1. Lu₂WO₆ (I-42m): r2SCAN+rVV10 (remark: doubtful) reciprocal of the direction-averaged inverse hole effective mass 2.064 m₀
2. CsRbCdZn₂O₄ (Cm): mTASK (remark: doubtful) reciprocal of the direction-averaged inverse hole effective mass 1.964 m₀
3. MgGa2SnO6 (R3): DFT (r2SCAN) reciprocal of the direction-averaged inverse hole effective mass 1.665 m₀
4. CaBe₅As₄ (P-3m1): DFT (PBEsol) (remark: doubtful: the gap is so narrow that the bands may be inverted) reciprocal of the direction-averaged inverse hole effective mass 0.261 m₀